[r2SCAN] Cu3Pd3Au6In4 (space group No. 69): volume per atom = 17 Å3/atom